Simulation summary

spinel tricobalt tetrasulfide, antimony interstitial (Sb_i) | r2SCAN (remark: with one Co atom pushed out of its site) | volume that one added Sb atom takes up 24.0 Å³